Simulation summary

AM05 run on InGa₂AsSb₂ in Pm, neutral missing arsenic atom (VAs) (next to 4 Ga), 24-atom supercell, elemental reference states (remark: doubtful: it includes the strain energy of another functional's geometry) finished: formation energy E_f = 2.54 eV
PET-OMat-S (machine-learned potential) run on Ga2Al2P3As in Pm, neutral As vacancy, 32-atom cell, from the pure elements finished: formation energy E_f = 3.25 eV
r2SCAN meta-GGA run on potassium scandium tantalum oxide K₃ScTa₂O₉ in P3̄m1, neutral missing tantalum atom (VTa), 30-atom supercell, elemental reference states finished: formation energy E_f = 18.85 eV
mBEEF run on ordered Hf₀.₈Ti₀.₂S₀.₈Se₁.₂ in P3m1, neutral missing hafnium atom (VHf) (site 4 of 4), 45-atom supercell, elemental reference states (remark: doubtful: it includes the strain energy of another functional's geometry) finished: formation energy E_f = 7.87 eV
PET-OMat-S+D3(BJ) (machine-learned potential) run on Sc6InAlN8 in P-42m, neutral Sc vacancy (site 2 of 3), 32-atom cell, from the pure elements (remark: doubtful: the cell, or its vacuum, may be too small for this result) finished: formation energy E_f = 9.34 eV
r2SCAN+SOC run on hafnium platinum palladium telluride HfPtPd₂Te₈ in P3m1, neutral interstitial tellurium (Teᵢ), 36-atom supercell, elemental reference states (remark: doubtful: it includes the strain energy of another functional's geometry) finished: formation energy E_f = 1.10 eV
SevenNet-l3i5 (machine-learned potential) run on LiTcF6 in Fm-3m, neutral Li vacancy, 32-atom cell, from the pure elements finished: formation energy E_f = 5.19 eV
MACE-MPA-0 (machine-learned potential) run on hafnium niobium nitride HfNbN₂ in Pbcm, neutral hafnium-on-niobium antisite defect (HfNb), 32-atom supercell, elemental reference states finished: formation energy E_f = -1.30 eV
r2SCAN meta-GGA run on Ta3WS7Se in Cm, neutral S interstitial, 36-atom cell, from the pure elements (remark: doubtful: it includes the strain energy of another functional's geometry) finished: formation energy E_f = 1.91 eV
PET-OMat-S (machine-learned potential) run on ScVAu₄ intermetallic in P4/mmm, neutral missing scandium atom (Va_Sc), 24-atom supercell, elemental reference states finished: formation energy E_f = 3.14 eV
DFT (PBEsol) run on YAuAgAl in F-43m, neutral Y-on-Au antisite, 32-atom cell, from the pure elements finished: formation energy E_f = 2.02 eV
OFR2 run on CaIrGa₃ intermetallic in I4mm, neutral missing gallium atom (VGa) (8-fold site), 25-atom supercell, elemental reference states (remark: doubtful: it includes the strain energy of another functional's geometry) finished: formation energy E_f = 1.97 eV
DFT (PBEsol) run on cesium potassium indium bromide Cs₂KInBr₄ in P2/m, neutral interstitial potassium (Kᵢ), 32-atom supercell, elemental reference states finished: formation energy E_f = 0.58 eV
PET-MAD-S 1.6 (machine-learned potential) run on lanthanum silver zinc germanide La₂AgZn₄Ge₃ in P4̄m2, neutral missing zinc atom (VZn) (site 1 of 3), 30-atom supercell, elemental reference states finished: formation energy E_f = 0.46 eV
DFT-LDA run on Ga₇P₂As₄Sb in Cm, neutral gallium-on-arsenic antisite defect (GaAs) (site 4 of 4), 42-atom supercell, elemental reference states (remark: doubtful: it includes the strain energy of another functional's geometry) finished: formation energy E_f = 1.83 eV
MACE-MPA-0 (machine-learned potential) run on Ba2As in Fm-3m, neutral Ba-on-As antisite, 24-atom cell, As-rich finished: formation energy E_f = 6.35 eV
r2SCAN meta-GGA run on LaAl₄ intermetallic in I4/mmm, neutral missing aluminum atom (VAl) (5-fold site), La-rich case, periodic cell with 25 atoms finished: formation energy E_f = -0.08 eV
r2SCAN+rVV10 run on WSSe in Pmma, neutral missing selenium atom (VSe), 24-atom supercell, elemental reference states (remark: doubtful: it includes the strain energy of another functional's geometry) finished: formation energy E_f = 3.21 eV
r2SCAN meta-GGA run on sodium strontium arsenide NaSrAs in F4̄3m, neutral missing sodium atom (VNa), 24-atom supercell, elemental reference states finished: formation energy E_f = 2.19 eV
r2SCAN meta-GGA run on Ca₂Rh₃NiGa₄ intermetallic in P4̄m2, neutral gallium-on-calcium antisite defect (GaCa), 30-atom supercell, elemental reference states finished: formation energy E_f = 2.23 eV
AM05 run on In6AlSb7 in I-4m2, neutral Sb vacancy (site 1 of 4), 28-atom cell, from the pure elements (remark: doubtful: it includes the strain energy of another functional's geometry) finished: formation energy E_f = 1.98 eV
r2SCAN+SOC run on Y₃VPd₁₂ intermetallic in P4/mmm, neutral missing palladium atom (Va_Pd) (site 5 of 5), 32-atom supercell, elemental reference states (remark: doubtful: it includes the strain energy of another functional's geometry) finished: formation energy E_f = 1.75 eV
DFT (PBEsol) run on Sn₃PS₄F₃ in R3, neutral tin-on-sulfur antisite defect (SnS) (site 2 of 2), 33-atom supercell, elemental reference states finished: formation energy E_f = 1.81 eV
r2SCAN meta-GGA run on Sr₂MgAg₃Bi₄ intermetallic in P4̄m2, neutral missing silver atom (VAg) (4-fold site), 30-atom supercell, elemental reference states finished: formation energy E_f = -0.14 eV